Calculated properties

Q: What does r2SCAN give for zinc-blende MgSe (space group F-43m) (+1.2% biaxial strain in the (001) plane)?
A: The calculated band gap is 3.3 eV.
When unstrained MgSe (zinc blende, F-43m) is measured, the band gap is 4.05 eV (300 K).

Q: What does r2SCAN give for intermetallic Sc3Pd (space group #71)?
A: The electronic DOS in a window of about ±0.4 eV centered on the Fermi energy is 0.965 states/eV per atom and the maximum zone-centre vibrational frequency of the computational cell is 239.8 cm-1.

Q: What does r2SCAN give for KY2FeO6 (potassium yttrium iron oxide) (space group #148)?
A: The total magnetic moment per atom is 0.3 μ_B/atom.

Task: estimate the HSE06 result for PtAg5 (space group Cmmm).
Answer: formation enthalpy 0.0 eV per atom